## monoclinic AgIn3Bi (P2_1/m, no. 11)
r²SCAN+rVV10 results
shortest Ag–In bond length: 2.89 Å
In–In nearest-neighbor distance: 2.94 Å
shortest Ag–Bi bond length: 3.04 Å